Computed values

DFT-LDA run on HgSnS2 in P4mm finished: mean Fermi speed = 7.925 10⁵ m/s
r²SCAN+D4 run on BaMgC2O6 in R-3c, external pressure of 12 GPa finished: calculated lowest direct bandgap = 4.827 eV